TASK run on In on Al's site near the interface of Al2O3 on As-terminated In0.5Ga0.5As(001), 0.2 Å into the amorphous Al2O3 from interface 1, the upper As-terminated (001) face of In0.5Ga0.5As against Al2O3, at a site bonded to 1 As + 4 O (remark: one site in one model; includes a wider rearrangement of the stack; not converged with the cell's size; the same calculation in HSE06 missed its lab check) finished: E(0/-1) − EV, with EV of In0.5Ga0.5As = 0.35 eV, E(-1/-2) − EV, with EV of In0.5Ga0.5As = 0.55 eV